Q: What does PBEsol give for a neutral missing Ge atom (V_Ge) (site 4 of 5) in monoclinic Ge5Sn (space group No. 4) (supercell of 24 atoms, under tin-rich conditions)?
A: The defect formation enthalpy ΔH_f is 1.87 eV.

Task: estimate the PBEsol result for a neutral Sc vacancy in ScAu4Zn3 (space group P4/mmm) (32-atom cell, from the pure elements).
Answer: defect formation enthalpy ΔH_f 2.64 eV

Task: estimate the PBEsol result for a neutral missing Se atom (V_Se) in monoclinic BaSe2Te (space group No. 15) (32-site supercell, all Δμ = 0 relative to the elemental phases).
Answer: defect formation enthalpy ΔH_f 0.78 eV

Task: estimate the r2SCAN result for a neutral Pd vacancy in MnPdP (space group P4/nmm) (24-atom cell, from the pure elements).
Answer: defect formation enthalpy ΔH_f 1.06 eV